Calculated properties

Crystal; Space group; System; Theory; Result
Ta10AgAu; C2/m, monoclinic; -; HSEsol; "density of states within about 0.4 eV of the Fermi level 0.742 states/eV per atom; energy of mixing from Ta5Au and Ta5Ag in the Cmmm structure -3.455 meV/atom"
Zn3GaN4; P-43m, cubic; -; DFT (PBEsol); "density of states within about 0.4 eV of the Fermi level 0.599 states/eV per atom; shear modulus (Hill average) 42.94 GPa; Young's modulus (Hill average) 118.0 GPa; highest zone-centre vibration of the computed cell 604.4 cm⁻¹; energy of mixing from ZnN and GaN in the F-43m structure 9.922 meV/atom; Poisson's ratio (Hill average) 0.374"
FePtNi4; P2/m, monoclinic; -; HISS; "density of states within about 0.4 eV of the Fermi level 0.249 states/eV per atom; spin polarisation near the Fermi level -22.20 %; largest spin moment on one atom 3.557 μB"
ordered Cu5Sn0.5Ge0.5; C2/m, monoclinic; under an applied pressure of 6 GPa; SG4; density of states within about 0.4 eV of the Fermi level 0.283 states/eV per atom